DFT results

Crystal; Symmetry; Case; Theory; Remark; Activation barrier for capture of a hole at charge -2, Marcus model [eV]
monoclinic HfO2; P21/c; Be on Hf's site, net spin 1 μB at charge -1 and 0 μB at charge -2; HISS; "it has rearranged away from the named sites; one charge is never the lowest (negative U); the host also self-traps holes; such barriers missed their lab check, and real ones can be far lower"; 0.00